Calculated properties

Within ωB97M-V/SMD//B3LYP-D4 with no outer waters, aqueous [Mg(C2H3O2)(OH)(H2O)4] (octahedral, singlet, ligand bound by 1 carboxyl O; ligand, in any protonation state: acetate) is found to have a Mg charge in Knizia's intrinsic atomic orbital scheme of 1.64 e, an intrinsic atomic orbital charge on the acetate ligand of -0.83 e, an average H2O ligand charge (IAO) of 0.02 e, a net charge of the coordinated OH group in the intrinsic atomic orbital basis of -0.90 e and a most positive H atomic charge (IAO) of 0.428 e.